Simulation summary

Q: What does GGA-PBEsol give for the (111) facet of Sc<sub>2</sub>Ni<sub>6</sub>B [Fm-3m, no. 225] (8.6 Å film)?
A: The near-Fermi-level density of states (DOS, window half-width ≈ 0.2 eV) is 0.355 states/eV per atom.

Task: estimate the HSE result for the (101) surface of Y6In3O2 [I4/mmm] (9.1 Å film).
Answer: near-Fermi-level density of states (DOS, window half-width ≈ 0.2 eV) 0.492 states/eV per atom

Task: estimate the HSE result for the (010) facet of Gd<sub>2</sub>B<sub>3</sub>C<sub>2</sub> [Cmmm, no. 65] (6.8 Å film).
Answer: near-Fermi-level density of states (DOS, window half-width ≈ 0.2 eV) 0.246 states/eV per atom, spin polarization near E<sub>F</sub> -6.41 % and largest local spin magnetic moment μ<sub>spin</sub> 7.074 μ_B

Task: estimate the MS-PBEl result for an isolated sheet of SnAsSe<sub>3</sub> [P6<sub>3</sub>mc, no. 186] (1 layer).
Answer: near-Fermi-level density of states (DOS, window half-width ≈ 0.2 eV) 0.507 states/eV per atom

Task: estimate the v2-sregTM result for the (100) surface of V2MoO6 [P42/mnm] (9.3 Å film) (remark: doubtful).
Answer: near-Fermi-level density of states (DOS, window half-width ≈ 0.2 eV) 0.362 states/eV per atom, spin polarization near E<sub>F</sub> 68.31 % and largest local spin magnetic moment μ<sub>spin</sub> 1.099 μ_B

Q: What does BLYP give for the (110) facet of Pt<sub>3</sub>Ag<sub>5</sub> [P4/mmm, no. 123] (5.9 Å film)?
A: The near-Fermi-level density of states (DOS, window half-width ≈ 0.2 eV) is 0.811 states/eV per atom.

Q: What does GGA-PBEsol give for a film, in (001) orientation, of Mg<sub>4</sub>In<sub>5</sub>Ga (about 14 Å thick (on the ordered crystal's own axes), with Al for the outermost In)?
A: The near-Fermi-level density of states (DOS, window half-width ≈ 0.2 eV) is 0.412 states/eV per atom.

Task: estimate the HSE result for the (110) facet of HfZrAg<sub>2</sub> [P4mm, no. 99] (12.1 Å film).
Answer: near-Fermi-level density of states (DOS, window half-width ≈ 0.2 eV) 0.496 states/eV per atom